Simulation summary

According to r²SCAN on HSE06 geometries, Mg on Ga's site next to a vacancy of N in wurtzite GaN (P63mc) (charge +1, spin 1/2, about Cs symmetry, nucleus: Ga with 4 N at 1.93 to 2.00 Å, 5.29 Å from the atom with the most spin, mean of 2 alike) (remark: this charge is never the stable one) has a quadrupole coupling eQVzz/h of ⁶⁹Ga of 16.4 MHz and a net spin on the atom (in its Voronoi cell) of 0.004 electrons.